Computed values

Compound & Symmetry & Case & Method & Remark & Result \\
\hline
HfSnSe2Te2 & C2/m & - & HSE12+SOC & - & DOS near E$_{F}$ (about ±0.2 eV) 0.335 states/eV per atom \\
cubic intermetallic MgTiCuZn & F-43m & - & SCAN & - & DOS near E$_{F}$ (about ±0.2 eV) 0.475 states/eV per atom; average electron speed at the Fermi level 4.763 10⁵ m/s \\
hexagonal scandium palladium phosphide ScPdP & P-62m & - & DFT-PBEsol & - & DOS near E$_{F}$ (about ±0.2 eV) 0.214 states/eV per atom; G$_{VRH}$ 76.04 GPa; Young's modulus E in the Hill approximation 195.4 GPa; elastic tensor component C$_{11}$ 247.1 GPa; elastic tensor component C$_{12}$ 100.3 GPa; elastic tensor component C$_{13}$ 109.6 GPa \\
Pt2AgIn & P4/mmm & - & DFT-HSE06 & - & DOS near E$_{F}$ (about ±0.2 eV) 0.196 states/eV per atom; average electron speed at the Fermi level 7.729 10⁵ m/s; G$_{VRH}$ 59.55 GPa; Young's modulus E in the Hill approximation 159.9 GPa; elastic tensor component C$_{11}$ 220.5 GPa; elastic tensor component C$_{12}$ 143.3 GPa \\
tetragonal Sc$_{4}$SiSe$_{3}$ & I4/mmm & +1% strain applied along the [100] axis & DFT-HSE06 & - & DOS near E$_{F}$ (about ±0.2 eV) 0.322 states/eV per atom; strain energy 1.236 meV atom⁻¹; longitudinal stress in uniaxial tension (+) or compression (−) 1.912 GPa \\
rhombohedral intermetallic Nb$_{2}$Cr$_{3}$Mo & R-3m & - & AM05 & - & DOS near E$_{F}$ (about ±0.2 eV) 1.209 states/eV per atom \\
tetragonal intermetallic TiNb$_{2}$Sn & P4$_{2}$/mmc & - & DFT-HSE06 & - & DOS near E$_{F}$ (about ±0.2 eV) 0.807 states/eV per atom \\
tetragonal lanthanum osmium silicide LaOsSi$_{3}$ & I4mm & ε$_{biax}$ = -2% in the (001) plane & DFT-HSE06 & - & DOS near E$_{F}$ (about ±0.2 eV) 0.303 states/eV per atom; strain energy 11.05 meV atom⁻¹; average in-plane stress (tensile positive) -5.022 GPa \\
tetragonal CuSbSn & P4/nmm & - & DFT-HSE06 & doubtful & DOS near E$_{F}$ (about ±0.2 eV) 0.216 states/eV per atom \\
orthorhombic iridium diboride & Pmmn & - & DFT-HSE06 & - & DOS near E$_{F}$ (about ±0.2 eV) 0.211 states/eV per atom \\
orthorhombic lanthanum cobalt bismuth arsenide La$_{2}$Co$_{4}$Bi$_{3}$As & Amm2 & - & DFT-r2SCAN & - & DOS near E$_{F}$ (about ±0.2 eV) 0.329 states/eV per atom; spin polarization P close to the Fermi level 49.08 %; maximum local spin moment 1.540 μ_B \\
monoclinic intermetallic Eu$_{4}$PtPd & C2/m & - & HISS & - & DOS near E$_{F}$ (about ±0.2 eV) 0.376 states/eV per atom; spin polarization P close to the Fermi level 6.87 %; maximum local spin moment 6.970 μ_B \\
hexagonal intermetallic Pt$_{2}$Cu$_{3}$Al$_{3}$ & P-62m & lattice fixed to that of Ni$_{2}$Cu$_{3}$Al$_{3}$ & DFT-PBEsol & - & DOS near E$_{F}$ (about ±0.2 eV) 0.252 states/eV per atom \\
tetragonal intermetallic HfAu$_{2}$Cu & P4/mmm & lattice fixed to that of TaAu$_{2}$Cu & DFT-HSE06 & - & DOS near E$_{F}$ (about ±0.2 eV) 0.433 states/eV per atom \\
rhombohedral barium nickel silicide BaNiSi$_{2}$ & R3m & - & mBEEF & - & DOS near E$_{F}$ (about ±0.2 eV) 0.367 states/eV per atom; average electron speed at the Fermi level 4.427 10⁵ m/s \\
tetragonal copper tungsten arsenide Cu$_{3}$WAs$_{2}$ & P-4m2 & lattice fixed to that of CrCu$_{3}$As$_{2}$ & DFT-r2SCAN & - & DOS near E$_{F}$ (about ±0.2 eV) 0.287 states/eV per atom \\